Relaxed structures from a DFT study of In on Hf's site near the interface of amorphous HfO2 on amorphous In3GaZn2O8

They can include metastable forms and reference structures, such as a clean host or a free molecule. Learned potentials proposed many of the starting structures, and made any amorphous part.

A periodic cell (Ga10Hf39In31O160Zn20, charge +2, net moment 1 μB), relaxed in r2SCAN:
260
Lattice="11 0 0 0 11 0 0 0 26.6804" pbc="T T T"
O 5.964 8.255 0.009
O 7.871 1.064 0.091
O 4.333 5.738 0.34
In 1.686 9.247 0.26
O 4.944 0.098 0.583
Ga 0.827 4.093 0.747
O 3.416 8.25 0.732
O 10.48 5.398 0.93
In 9.639 1.851 0.971
Zn 4.96 1.956 1.08
O 0.355 7.796 1.157
O 7.004 5.318 1.425
Zn 6.891 7.379 1.475
O 8.814 7.35 1.639
O 7.402 9.616 1.565
In 9.633 9.389 1.774
O 0.561 2.614 1.923
In 4.827 9.494 1.909
O 0.687 10.23 1.911
Zn 7.137 0.499 2.002
In 1.878 0.953 1.971
O 1.911 5.063 1.995
In 3.626 6.518 2.11
O 3.522 2.186 2.44
Zn 5.886 4.145 2.41
In 8.867 5.244 2.365
Ga 0.701 6.461 2.429
O 9.153 0.386 2.47
O 6.367 2.295 2.528
O 9.114 3.186 2.813
O 5.356 7.619 2.789
O 3.122 10.414 2.946
Zn 2.999 3.822 3.304
O 2.085 7.336 3.324
O 5.813 10.747 3.438
O 4.584 5.026 3.477
O 10.467 5.921 3.684
In 1.523 9.258 3.705
Zn 4.25 0.862 3.803
O 10.242 9.094 3.888
Zn 7.685 2.375 3.964
In 10.992 3.361 3.986
O 0.661 1.263 4.259
O 7.849 5.611 4.28
In 9.908 0.123 4.503
In 5.74 6.572 4.661
In 9.211 7.394 4.666
O 1.837 3.963 4.803
O 7.982 0.703 4.986
O 7.245 8.071 4.952
In 6.619 9.963 5.25
O 3.494 1.377 5.457
O 7.063 3.094 5.729
O 9.818 3.644 5.663
O 3.835 6.934 5.678
Ga 8.158 4.611 5.841
O 1.838 9.347 5.76
In 1.531 1.113 6.212
In 2.617 5.292 6.189
O 4.723 9.755 6.254
O 6.233 5.449 6.401
O 10.624 0.033 6.515
O 9.918 7.912 6.546
Ga 3.349 8.507 6.509
Ga 4.257 0.448 6.866
Zn 5.535 3.606 6.863
In 7.635 1.397 7.017
Zn 0.306 9.174 6.975
O 7.365 10.345 7.193
O 5.545 1.642 7.405
O 8.798 5.314 7.44
O 3.878 4.26 7.484
O 1.068 5.49 7.512
In 10.591 3.96 7.692
O 2.748 0.303 7.882
O 0.862 2.24 7.908
Ga 9.154 7.05 7.938
O 9.088 2.333 8.095
Zn 6.389 6.053 8.213
O 2.851 8.1 8.243
In 10.335 0.579 8.563
O 7.543 7.541 8.743
O 6.338 4.08 8.809
O 0.508 9.758 8.856
Zn 1.493 6.733 8.987
In 7.021 9.645 9.091
Zn 2.138 1.93 9.34
O 10.427 7.009 9.277
Zn 5.413 1.295 9.432
In 2.657 9.794 9.508
In 4.34 4.461 9.608
O 4.979 10.371 9.594
O 7.288 1.193 9.675
O 9.052 10.018 9.709
In 8.021 3.349 9.767
O 10.05 4.237 9.801
O 3.988 2.442 9.869
O 5.288 6.429 9.851
O 2.665 5.642 10.235
Ga 10.517 8.792 10.243
O 10.425 1.193 10.518
O 2.319 0.452 10.723
O 1.353 8.009 10.696
Ga 9.808 5.9 10.783
In 7.015 7.055 11.047
In 3.76 7.195 11.129
In 8.524 0.537 11.242
O 1.661 2.957 11.188
O 8.011 5.243 11.181
O 6.67 9.098 11.177
O 9.171 7.65 11.323
In 10.609 3.021 11.596
O 3.552 9.162 11.6
Ga 5.164 10.121 11.579
Zn 0.765 0.366 11.822
O 8.49 2.668 11.773
In 3.564 1.913 11.917
O 4.087 4.074 12.078
In 2.042 4.779 12.112
O 10.808 9.675 12.058
O 5.457 0.902 12.216
O 10.879 5.232 12.182
O 5.393 6.771 12.56
In 1.342 8.339 12.782
Zn 8.049 4.186 12.913
O 10.84 1.495 13.138
In 9.137 8.774 13.102
O 8.123 10.703 13.079
O 2.584 6.585 13.18
Ga 4.995 5.102 13.273
O 2.648 0.98 13.563
O 5.242 9.864 13.666
O 6.421 4.14 13.857
O 10.709 7.493 13.879
O 1.235 3.916 13.967
Zn 5.887 8.052 14.011
O 7.733 7.651 14.056
Hf 6.364 0.469 14.206
Zn 3.405 10.34 14.318
O 9.244 4.519 14.413
Hf 10.979 5.58 14.372
Zn 9.778 0.666 14.631
Hf 1.209 2 14.663
O 2.247 8.764 14.661
O 4.293 5.3 14.998
O 5.227 1.974 15.12
Hf 3.133 6.995 15.344
O 0.476 10.899 15.339
O 8.059 0.605 15.391
Zn 8.265 6.719 15.606
O 10.469 2.353 15.669
O 4.883 7.997 15.681
Hf 5.793 3.951 15.823
O 1.464 5.934 15.829
O 2.468 2.35 16.217
O 5.862 10.784 16.152
O 9.959 5.922 16.294
O 3.128 10.706 16.27
Hf 9.34 3.79 16.389
O 6.853 5.553 16.432
O 7.485 2.92 16.48
Hf 1.367 9.738 16.656
Hf 4.318 1.217 16.835
O 7.615 8.025 17.024
Hf 5.78 9.012 17.186
Hf 7.781 0.968 17.335
O 2.498 7.835 17.287
O 4.571 3.463 17.367
O 10.793 8.304 17.362
O 0.169 4.107 17.577
Hf 0.667 6.441 17.666
O 9.469 10.737 17.656
Hf 2.08 3.332 17.895
O 9.245 2.152 18.246
O 8.675 4.726 18.194
O 5.927 1.304 18.289
Hf 9.04 8.845 18.316
Hf 6.944 6.178 18.354
O 5.297 7.428 18.445
O 4.474 9.932 18.526
O 7.215 10.071 18.519
O 1.292 10.686 18.456
O 3.366 1.867 18.672
O 2.189 5.203 18.713
O 0.917 2.161 19.119
Hf 10.505 0.573 19.226
O 6.088 4.766 19.302
O 8.362 7.193 19.443
Hf 3.565 8.183 19.385
Hf 5.235 2.983 19.451
Hf 10.164 3.664 19.466
O 10.677 5.848 19.483
O 1.469 7.72 19.728
O 10.012 9.509 19.981
Hf 2.51 0.676 20.098
Hf 5.91 10.717 20.053
O 6.823 2.399 20.508
Hf 1.544 5.787 20.648
O 3.626 6.587 20.64
O 4.518 1.05 20.73
O 9.859 1.94 20.704
O 8.733 4.459 20.689
O 2.712 9.703 20.73
O 5.085 9.059 20.915
O 0.645 0.179 21.005
O 4.287 3.701 21.12
O 0.521 3.99 21.056
Hf 9.296 6.32 21.121
Hf 0.691 9.075 21.202
O 7.353 10.662 21.378
O 2.306 1.92 21.73
O 0.1 6.966 21.862
Hf 7.515 3.453 21.988
O 8.045 7.599 22.045
Hf 0.325 2.116 22.115
Hf 4.402 5.498 22.218
O 6.42 5.181 22.357
O 2.27 5.64 22.537
Hf 3.913 9.138 22.606
Hf 8.214 9.514 22.648
Hf 4.161 2.15 22.664
O 1.967 8.558 22.816
O 10.235 9.382 22.797
O 4.193 0.042 23.123
O 8.872 5.351 23.053
O 6.215 2.344 23.263
O 8.931 2.603 23.266
O 4.781 7.351 23.258
O 4.05 4.055 23.62
O 0.623 0.661 23.736
O 0.465 3.244 23.824
Hf 7.262 6.571 23.768
Hf 1.356 6.867 23.83
O 7.224 8.607 24.185
O 8.64 10.94 24.211
Hf 9.735 4.186 24.523
O 3.232 1.853 24.582
Hf 7.523 1.675 24.708
Hf 10.501 10.248 24.693
O 10.932 5.901 24.9
O 3.775 9.195 24.862
O 6.118 0.221 24.977
O 5.761 5.804 24.992
O 2.803 6.295 25.063
O 0.593 8.486 25.235
Hf 4.128 0.124 25.282
Hf 1.178 1.892 25.286
O 8.051 3.51 25.468
O 8.397 6.277 25.479
Hf 3.85 4.317 25.594
Hf 4.489 7.373 25.594
In 7.289 9.793 26.022
O 10.802 0.586 26.2
O 10.61 3.143 26.203
O 9.342 9.124 26.242
O 2.18 3.496 26.317
Zn 6.785 4.704 26.284
Hf 10.027 7.095 26.34
O 5.306 3.198 26.373
O 2.336 0.302 26.494

A periodic cell (Ga10Hf39In31O160Zn20, charge +3), relaxed in r2SCAN:
260
Lattice="11 0 0 0 11 0 0 0 26.6804" pbc="T T T"
O 5.256 3.378 0.022
O 7.9 1.077 0.067
O 4.308 5.819 0.348
In 1.684 9.27 0.273
O 4.92 0.053 0.568
Ga 0.819 4.12 0.739
O 3.425 8.291 0.745
O 10.45 5.409 0.918
In 9.633 1.885 0.983
Zn 4.88 1.86 1.106
O 0.363 7.801 1.153
O 7.02 5.419 1.401
Zn 6.92 7.477 1.502
O 7.359 9.63 1.566
O 8.838 7.385 1.675
In 9.613 9.422 1.78
O 0.536 2.655 1.924
O 0.676 10.236 1.921
Zn 7.139 0.501 2.002
In 1.814 0.978 2.044
Zn 5.729 4.133 2
O 1.905 5.082 1.988
In 4.811 9.507 1.957
In 3.615 6.553 2.137
In 8.844 5.252 2.38
Ga 0.695 6.47 2.428
O 9.158 0.409 2.465
O 3.482 2.176 2.478
O 6.373 2.281 2.465
O 9.089 3.2 2.824
O 5.356 7.638 2.796
O 3.098 10.426 2.974
Zn 3.017 3.853 3.319
O 2.069 7.349 3.337
O 4.63 5.002 3.36
O 5.78 10.769 3.464
O 10.475 5.909 3.683
In 1.497 9.262 3.727
Zn 4.223 0.87 3.832
Zn 7.597 2.421 3.947
O 10.236 9.121 3.901
In 10.972 3.417 3.992
O 0.656 1.288 4.245
O 7.881 5.631 4.292
In 9.89 0.159 4.504
In 5.769 6.521 4.625
In 9.21 7.408 4.661
O 1.837 3.97 4.811
O 7.241 8.08 4.912
O 7.956 0.716 4.963
In 6.615 9.957 5.26
O 3.486 1.389 5.486
O 7.065 3.095 5.73
O 9.812 3.663 5.688
O 3.845 6.907 5.659
O 1.842 9.337 5.775
Ga 8.129 4.635 5.868
In 1.521 1.155 6.207
In 2.618 5.282 6.218
O 4.719 9.749 6.274
O 6.263 5.458 6.386
O 10.631 0.06 6.514
O 9.906 7.919 6.549
Ga 3.356 8.478 6.494
Ga 4.251 0.441 6.881
Zn 5.518 3.599 6.864
In 7.645 1.403 6.996
Zn 0.295 9.186 6.963
O 7.394 10.346 7.192
O 5.555 1.617 7.414
O 3.849 4.229 7.497
O 8.791 5.308 7.48
O 1.052 5.521 7.522
In 10.588 3.977 7.697
O 2.735 0.325 7.899
O 0.861 2.257 7.922
Ga 9.147 7.053 7.936
O 9.091 2.32 8.119
Zn 6.374 6.066 8.187
O 2.852 8.083 8.239
In 10.355 0.588 8.577
O 6.329 4.082 8.808
O 7.541 7.551 8.756
O 0.511 9.76 8.852
Zn 1.472 6.738 8.998
In 7.029 9.667 9.089
Zn 2.158 1.914 9.327
O 10.423 7.02 9.278
Zn 5.418 1.304 9.425
In 2.662 9.783 9.489
In 4.323 4.461 9.576
O 4.971 10.376 9.59
O 7.285 1.19 9.683
O 9.062 10.042 9.722
In 8.016 3.378 9.755
O 10.057 4.246 9.805
O 5.287 6.425 9.837
O 3.99 2.439 9.883
O 2.649 5.639 10.242
Ga 10.519 8.813 10.244
O 10.471 1.181 10.558
O 2.319 0.443 10.709
O 1.336 7.991 10.681
Ga 9.818 5.916 10.787
In 7.024 7.071 11.023
In 3.778 7.178 11.127
In 8.53 0.559 11.244
O 1.661 2.928 11.208
O 8.026 5.266 11.182
O 6.666 9.111 11.174
O 9.192 7.678 11.324
In 10.605 3.044 11.588
O 3.537 9.146 11.581
Ga 5.147 10.118 11.569
O 8.496 2.686 11.752
Zn 0.828 0.417 11.893
In 3.586 1.924 11.929
O 4.072 4.071 12.086
In 2.04 4.768 12.123
O 10.87 9.698 12.075
O 5.442 0.888 12.224
O 10.885 5.231 12.18
O 5.413 6.758 12.548
In 1.359 8.317 12.78
Zn 8.05 4.2 12.906
In 9.169 8.79 13.107
O 8.144 10.719 13.075
O 10.779 1.491 13.16
O 2.607 6.577 13.174
Ga 5.002 5.096 13.269
O 2.535 0.927 13.489
O 5.213 9.855 13.661
O 6.402 4.071 13.807
O 10.72 7.479 13.87
O 1.21 3.878 13.958
O 7.74 7.688 14.044
Zn 5.887 8.047 13.99
Hf 6.351 0.428 14.237
Zn 3.379 10.337 14.324
O 9.216 4.541 14.411
Hf 10.98 5.562 14.388
Zn 9.723 0.664 14.625
Hf 1.185 1.972 14.706
O 2.238 8.755 14.667
O 4.322 5.289 15.002
O 5.178 1.922 15.088
O 8.056 0.408 15.429
Hf 3.142 6.986 15.351
O 0.459 10.943 15.375
O 10.372 2.381 15.619
Zn 8.294 6.724 15.56
O 4.902 7.971 15.662
Hf 5.801 3.891 15.783
O 1.487 5.902 15.824
O 2.445 2.352 16.215
O 5.826 10.753 16.168
O 9.983 5.936 16.265
O 3.095 10.722 16.259
O 7.462 2.79 16.395
Hf 9.226 3.855 16.445
O 6.985 5.423 16.374
Hf 1.356 9.726 16.68
Hf 4.335 1.182 16.858
O 7.645 7.939 17.036
Hf 5.813 8.932 17.194
Hf 7.794 0.914 17.347
O 4.619 3.397 17.348
O 2.499 7.827 17.272
O 10.805 8.289 17.366
O 0.153 4.076 17.55
Hf 0.667 6.424 17.656
O 9.491 10.695 17.678
Hf 2.051 3.313 17.907
O 9.268 2.104 18.211
O 8.643 4.657 18.239
O 5.946 1.264 18.325
Hf 7.067 6.055 18.33
Hf 9.049 8.809 18.335
O 5.319 7.373 18.422
O 4.49 9.891 18.506
O 7.227 10.019 18.502
O 1.303 10.664 18.472
O 3.367 1.853 18.676
O 2.189 5.179 18.703
O 0.914 2.138 19.122
Hf 10.508 0.557 19.24
O 6.015 4.782 19.304
Hf 10.105 3.668 19.44
Hf 3.607 8.141 19.38
Hf 5.231 2.974 19.455
O 10.701 5.851 19.484
O 8.367 7.176 19.467
O 1.5 7.71 19.732
O 10.021 9.476 20.002
Hf 5.905 10.678 20.03
Hf 2.519 0.669 20.115
O 6.849 2.468 20.504
Hf 1.55 5.77 20.645
O 3.633 6.552 20.643
O 4.547 1.041 20.732
O 9.848 1.935 20.69
O 8.751 4.478 20.734
O 2.735 9.7 20.733
O 5.093 9.022 20.902
O 0.652 0.175 21.014
O 0.515 3.979 21.04
O 4.294 3.683 21.144
Hf 9.314 6.337 21.13
Hf 0.717 9.065 21.199
O 7.366 10.672 21.337
O 2.319 1.912 21.743
O 0.122 6.962 21.871
Hf 7.518 3.492 22.019
O 8.06 7.618 22.046
Hf 0.324 2.127 22.102
Hf 4.399 5.486 22.231
O 6.418 5.205 22.358
O 2.271 5.62 22.545
Hf 3.925 9.13 22.598
Hf 8.243 9.537 22.618
Hf 4.174 2.148 22.676
O 1.986 8.544 22.816
O 10.261 9.385 22.804
O 4.208 0.034 23.125
O 8.852 5.373 23.078
O 6.237 2.343 23.268
O 8.964 2.612 23.254
O 4.809 7.354 23.256
O 0.639 0.673 23.747
O 4.08 4.043 23.653
Hf 7.234 6.62 23.748
O 0.484 3.254 23.815
Hf 1.361 6.862 23.828
O 7.22 8.662 24.149
O 8.658 10.951 24.191
Hf 9.762 4.184 24.504
O 3.266 1.857 24.611
Hf 7.564 1.669 24.701
Hf 10.517 10.255 24.692
O 3.748 9.188 24.85
O 10.92 5.917 24.896
O 6.113 0.262 25.008
O 5.743 5.801 24.99
O 2.812 6.272 25.058
O 0.6 8.492 25.241
Hf 4.114 0.108 25.274
Hf 1.19 1.902 25.295
O 8.041 3.53 25.437
O 8.365 6.347 25.486
Hf 3.854 4.366 25.622
Hf 4.488 7.399 25.604
In 7.29 9.796 26.017
O 10.81 0.601 26.21
O 10.607 3.153 26.192
Zn 6.935 4.873 26.236
O 9.345 9.145 26.248
O 2.173 3.532 26.304
Hf 10.034 7.117 26.341
O 2.334 0.317 26.503
O 5.998 8.228 26.639

A periodic cell (Ga10Hf39In31O160Zn20, net moment 1 μB), relaxed in r2SCAN:
260
Lattice="11 0 0 0 11 0 0 0 26.6804" pbc="T T T"
O 7.912 1.544 0.024
O 5.965 8.159 -0.001
O 4.334 5.717 0.333
In 1.699 9.228 0.276
O 4.819 0.116 0.59
O 3.444 8.25 0.719
Ga 0.864 4.109 0.752
O 10.503 5.4 0.934
In 9.741 1.895 1.05
Zn 5.092 1.941 1.117
O 0.361 7.797 1.149
O 7.028 5.224 1.432
Zn 6.86 7.254 1.444
O 7.393 9.849 1.398
O 8.794 7.367 1.598
In 9.568 9.423 1.757
In 1.959 0.944 1.906
O 0.64 2.617 1.921
In 4.918 9.506 1.903
O 0.687 10.253 1.885
O 1.937 5.081 1.994
In 3.65 6.526 2.107
Zn 7.206 0.487 2.358
O 3.573 2.19 2.447
In 8.896 5.277 2.372
Ga 0.727 6.481 2.431
O 9.228 0.437 2.488
Zn 5.925 4.137 2.535
O 6.407 2.295 2.605
O 9.187 3.222 2.82
O 5.381 7.613 2.78
O 3.132 10.405 2.916
Zn 3.021 3.817 3.312
O 2.109 7.371 3.301
O 4.584 5.05 3.493
O 5.775 10.695 3.551
O 10.498 5.957 3.689
In 1.522 9.285 3.691
Zn 4.229 0.843 3.833
O 10.238 9.111 3.865
Zn 7.783 2.482 4.021
In 0.011 3.393 4.036
O 7.867 5.629 4.249
O 0.655 1.305 4.304
In 9.931 0.132 4.527
In 5.746 6.608 4.688
In 9.223 7.406 4.671
O 1.858 3.988 4.803
O 7.271 8.112 4.893
O 7.994 0.709 4.957
In 6.621 9.959 5.338
O 3.476 1.343 5.486
O 7.047 3.119 5.718
O 9.776 3.688 5.666
O 3.818 6.938 5.687
O 1.828 9.34 5.756
Ga 8.071 4.683 5.885
In 1.522 1.136 6.245
In 2.603 5.291 6.242
O 4.73 9.724 6.345
O 6.301 5.537 6.383
O 10.629 0.033 6.536
Ga 3.33 8.497 6.524
O 9.889 7.94 6.56
Ga 4.244 0.431 6.904
Zn 5.485 3.606 6.889
In 7.615 1.439 6.984
Zn 0.306 9.174 6.989
O 7.449 10.365 7.218
O 5.55 1.586 7.424
O 3.814 4.252 7.518
O 8.798 5.324 7.486
O 0.999 5.542 7.485
In 10.568 3.986 7.683
O 2.722 0.306 7.907
O 0.841 2.258 7.928
Ga 9.133 7.066 7.952
O 9.07 2.335 8.101
Zn 6.348 6.077 8.194
O 2.82 8.105 8.258
In 10.303 0.582 8.574
O 6.322 4.09 8.817
O 7.526 7.57 8.762
O 0.489 9.766 8.87
Zn 1.461 6.732 8.981
In 7.014 9.683 9.107
O 10.406 7.031 9.294
Zn 5.403 1.311 9.432
Zn 2.123 1.942 9.358
In 2.63 9.8 9.525
In 4.303 4.466 9.574
O 4.958 10.378 9.605
O 7.274 1.2 9.707
O 9.044 10.031 9.741
In 8.008 3.366 9.761
O 10.043 4.245 9.811
O 5.263 6.44 9.839
O 3.975 2.445 9.892
O 2.639 5.652 10.241
Ga 10.505 8.802 10.263
O 10.425 1.203 10.528
O 2.309 0.456 10.743
O 1.338 8.021 10.712
Ga 9.798 5.912 10.786
In 7.005 7.069 11.014
In 3.748 7.2 11.118
O 1.647 2.961 11.197
O 8 5.262 11.172
O 6.641 9.099 11.182
In 8.521 0.566 11.257
O 9.162 7.663 11.343
In 10.599 3.034 11.598
O 3.536 9.16 11.617
Ga 5.142 10.13 11.575
O 8.487 2.693 11.773
Zn 0.761 0.386 11.85
In 3.556 1.92 11.936
O 4.055 4.078 12.09
In 2.026 4.79 12.112
O 10.806 9.693 12.082
O 5.432 0.893 12.237
O 10.867 5.246 12.185
O 5.39 6.766 12.549
In 1.349 8.353 12.792
Zn 8.05 4.218 12.905
In 9.134 8.798 13.111
O 8.075 10.701 13.053
O 10.813 1.505 13.157
O 2.585 6.592 13.194
Ga 4.984 5.103 13.264
O 2.607 0.99 13.572
O 5.211 9.854 13.681
O 6.397 4.095 13.799
O 10.716 7.511 13.885
O 1.226 3.926 13.962
Zn 5.874 8.047 13.99
O 7.725 7.691 14.068
Hf 6.364 0.42 14.222
Zn 3.383 10.365 14.337
O 9.202 4.595 14.411
Hf 10.98 5.594 14.382
Zn 9.777 0.707 14.679
Hf 1.179 2.028 14.689
O 2.245 8.768 14.684
O 4.316 5.292 15.003
O 5.202 1.929 15.092
O 8.081 0.43 15.407
Hf 3.146 6.988 15.351
O 0.482 10.933 15.38
Zn 8.294 6.707 15.565
O 10.427 2.414 15.665
O 4.905 7.971 15.677
Hf 5.817 3.893 15.771
O 1.495 5.911 15.833
O 2.465 2.37 16.222
O 5.855 10.758 16.178
O 10.007 5.953 16.259
O 3.119 10.714 16.293
O 7.483 2.802 16.38
Hf 9.257 3.86 16.423
O 6.952 5.448 16.379
Hf 1.368 9.731 16.665
Hf 4.343 1.2 16.844
O 7.653 7.944 17.041
Hf 5.825 8.933 17.203
Hf 7.797 0.916 17.327
O 4.65 3.409 17.347
O 2.518 7.821 17.292
O 10.815 8.287 17.375
O 0.152 4.104 17.581
Hf 0.661 6.415 17.655
O 9.494 10.68 17.66
Hf 2.035 3.312 17.907
O 9.25 2.074 18.246
O 8.639 4.642 18.21
O 5.944 1.27 18.309
Hf 7.086 6.014 18.345
Hf 9.054 8.803 18.33
O 5.323 7.383 18.431
O 4.505 9.895 18.53
O 7.237 10.026 18.52
O 1.299 10.662 18.475
O 3.367 1.869 18.671
O 2.199 5.178 18.71
O 0.9 2.132 19.119
Hf 10.495 0.555 19.227
O 5.998 4.804 19.349
Hf 5.24 2.992 19.435
Hf 10.07 3.668 19.418
Hf 3.611 8.141 19.363
O 10.7 5.863 19.495
O 8.37 7.175 19.473
O 1.499 7.714 19.742
O 10.016 9.473 20.006
Hf 5.915 10.702 20.036
Hf 2.51 0.66 20.085
O 6.835 2.413 20.487
Hf 1.546 5.769 20.635
O 3.635 6.559 20.635
O 4.522 1.028 20.724
O 9.832 1.933 20.699
O 8.731 4.489 20.718
O 2.738 9.7 20.736
O 5.112 9.039 20.924
O 0.645 0.173 21.005
O 0.497 3.984 21.034
O 4.28 3.673 21.123
Hf 9.326 6.33 21.122
Hf 0.722 9.066 21.194
O 7.371 10.661 21.365
O 2.303 1.907 21.717
O 0.124 6.971 21.881
Hf 7.509 3.464 21.962
Hf 0.317 2.131 22.076
O 8.057 7.583 22.053
Hf 4.4 5.479 22.202
O 6.421 5.173 22.367
O 2.272 5.629 22.533
Hf 4.148 2.136 22.648
Hf 3.936 9.137 22.602
Hf 8.235 9.497 22.619
O 1.988 8.565 22.825
O 10.248 9.375 22.802
O 4.255 0.037 23.133
O 8.882 5.353 23.074
O 6.208 2.329 23.228
O 8.927 2.612 23.245
O 4.763 7.331 23.259
O 4.05 4.037 23.612
O 0.6 0.674 23.725
O 0.459 3.255 23.802
Hf 7.267 6.546 23.773
Hf 1.359 6.869 23.819
O 7.204 8.593 24.145
O 8.632 10.916 24.204
Hf 9.766 4.192 24.52
Hf 7.53 1.653 24.613
O 3.213 1.838 24.559
Hf 10.511 10.241 24.692
O 10.933 5.905 24.897
O 3.808 9.201 24.863
O 5.761 5.773 24.984
O 6.161 0.223 25.069
O 2.788 6.274 25.063
O 0.614 8.491 25.231
Hf 4.128 0.134 25.294
Hf 1.16 1.89 25.273
O 8.032 3.492 25.453
O 8.396 6.261 25.488
Hf 3.854 4.299 25.587
Hf 4.474 7.353 25.58
In 7.258 9.665 25.986
O 10.75 0.61 26.186
O 10.625 3.172 26.2
O 9.348 9.11 26.203
O 5.292 3.159 26.35
O 2.185 3.482 26.304
Zn 6.737 4.654 26.301
O 2.285 0.289 26.427
Hf 10.027 7.096 26.354
